Calculated properties

Compound & Symmetry & Theory & Fermi-level density of states [per eV per atom] \\
\hline
Sr$_2$Ag$_3$AlGe$_4$ & P-4m2 & r²SCAN & 0.26 \\